AlN(10-10) fully covered with Al-NH2 and N-H groups (one NH2 per top Al, one H per top N), Zr atom (bonded to 4 Cl, and to 2 N of the surface) of intact adsorbed ZrCl4, surface coverage 1.08 nm⁻²
functional: r2SCAN on r2SCAN+rVV10 geometries
net Bader charge of the zirconium atom in the ground state: 2.44 e
Zr Bader charge (core-hole state, incl. hole charge): 2.36 e
increase in the adsorbate's Bader electron population with the core hole (an overestimate of the charge transfer): 0.32

fluorinated (111) surface of cubic bixbyite In2O3, 3.4 F atoms/nm², ligand transfer F* + Al(CH3)3 → CH3* + AlF(CH3)2, which hands CH3 to a top In atom (originally bonded to 3 O and 3 F; already with 2 CH3 in place of as many F; already 2.7 Å from its original site), periodic surface cell, 1.78 nm² in area
functional: transition-state theory on RPBE//r2SCAN+rVV10
remark: r2SCAN+rVV10 missed its lab check on barriers; a higher saddle may lie on the way; the reagent may bind far more strongly at the surface's O
log10 of the surface reaction rate constant in s⁻¹ at 150 °C, from the adsorbed state: 9.7
log10 of the surface reaction rate constant in s⁻¹ at 250 °C, from the adsorbed state: 10.3
log10 of the surface reaction rate constant in s⁻¹ at 350 °C, from the adsorbed state: 10.7

hydroxylated anatase TiO2(001), with 4.7 terminal OH per nm², surface Ti atom (bonded to 6 O; 1.4 Å below the adsorbate-free surface's top heavy atom) beside intact adsorbed HfCl4, coverage 0.78 per nm²
functional: r2SCAN ΔSCF on r2SCAN+rVV10 geometries
remark: its lab check passed, but had no case like this; the real surface's full reconstruction is left out; its calibration, in a metal, may not carry over; less sure for a transition metal in a compound
EB(Ti 2p3/2) (adsorbate-free surface E_vac = 0, calibrated to one experimental line): 463.10 eV

the reactant complex of the gas-phase protolysis Ni(Me-amd)2 + HCOOH → Ni(Me-amd)(HCOO) + HMe-amd, singlet; HMe-amd: N,N'-dimethylacetamidine, Me-amd: N,N'-dimethylacetamidinate
functional: ωB97X-D3(BJ)
hydrogen–nitrogen distance for the bond that the reaction forms: 1.69 angstrom
Mayer bond order of the H–N bond formed in the reaction: 0.08

reaction Rh(EtCp)(CO)2* + O* → Rh(cyclo[C(CHCH3)CHCHCHCH])(CO)2* + OH* on Rh(111) precovered with 7.6 O per nm², slab area 1.57 × 10⁻¹⁴ cm² per cell
functional: optB88-vdW//rev-vdW-DF2
remark: the same calculation in rev-vdW-DF2 missed its lab check on clean surfaces' barriers; the layer has a lower arrangement that the search missed; the layer rearranges into a higher form than its reference, and a lower one may exist; the search may have missed a lower arrangement of the layer; the clean surface's cell may differ in width
change in apparent activation energy relative to the clean surface, both measured from the gas phase: 1.49 eV

indium zinc oxide (amorphous, 2 In per 1 Zn), Zn atom (bonded to 4 O; to 5 O without the defect; 2.47 Å from the defect) at an O vacancy holding two H (charge +2; as one H on metal and a hydroxyl; the missing O was bonded to 1 In and 2 Zn; nearest metals Zn at 1.7 Å, In at 2.1 Å, Zn at 2.5 Å, In at 3.4 Å and In at 3.5 Å)
functional: LAK on r2SCAN geometries
remark: such values missed their lab check; a learned potential made the glass; the sign means little, as η is near 1
⁶⁷Zn quadrupole coupling C_Q (eQV_zz/h): 26.5 MHz

amorphous Si3N4 with 4.3 NH2 and 4.3 NH per nm², band of the wag of NH2 bonded to Si (one mode per cell) at the reacting site before the step N-H* + HfCl4 → N-HfCl3* + HCl, 1.2 nm² cell
functional: r2SCAN+rVV10
remark: not checked against measurements; one small patch, and a learned potential made the glass
out-of-plane IR intensity per cell: 30 km/mol

Si4O5N2/Si(001) stack, N atom (bonded to 3 Si at 1.71 to 1.73 Å; 3.4 Å from the defect's centre; 1.9 Å into the amorphous Si4O5N2 from the interface) at an N dangling bond (backed by two Si) with added F (charge 0; 5.0 Å into the amorphous Si4O5N2 from the interface) in a stack
functional: PBEsol ΔSCF on HSE06 geometries
remark: atoms' shifts narrowly missed their lab check; one small model of the interface
ΔEB(N 1s) referenced to the average line position inside the a-Si4O5N2 layer without the defect: 0.05 eV
initial-state part of ΔEB(N 1s) w.r.t. the mean EB of interior sites in amorphous Si4O5N2 with the defect absent: 0.21 eV
final-state contribution to the N 1s core-level shift relative to the mean line inside defect-free amorphous Si4O5N2: -0.16 eV